{"compound": "AgSr", "space_group": "P4/mmm, no. 123", "method": "GGA-PBE", "remark": "doubtful: the cell and its end members may not have kept one structure", "mixing enthalpy (reference states: Sr and Ag, both in space group Fm-3m) [meV per atom]": -274.0}